First-principles data

Compound  Symmetry  Case  Theory  Mean outward shift of the defect site's first shell of neighbours [Å]  Largest shift of a host atom [Å]
ScCoCuSn  F-43m, #216  neutral missing Co atom, supercell of 32 atoms  r2SCAN meta-GGA  0.005  0.040